Calculated properties

We ran rSCAN on Ta3VN4O4 (space group Cm) and found that its enthalpy of formation is -1.98 eV/atom.